DFT results

When Sb substituting for O in Si2N2O (space group Cmc21) (8.33% Sb) is calculated with PBEsol, the net spin moment of the cell is 1 μB and the largest spin moment on one atom is 0.290 μB. When Te substituting for At (site 2 of 3) in K4NaAt5 (space group R-3m) (1 in 15) is calculated with rMS-RPBEl, the net spin moment of the cell is 1.001 μB and the largest spin moment on one atom is 0.431 μB.